Calculated properties

Within r²SCAN, 4H-SiC, doped with 10^17.7 cm⁻³ Al, grown at 1300 °C with anion share 1 and 10^−3 bar of hydrogen, annealed at 1250 °C (remark: hydrogen from H2 or its compound with the anion, whichever gives it the lower chemical potential) is found to have a log10 of the free hole concentration p in cm⁻³ of 17.24, a log10 of the solubility limit in cm⁻³ of 19.57 and a chemical potential excess over saturation of -1.11 eV.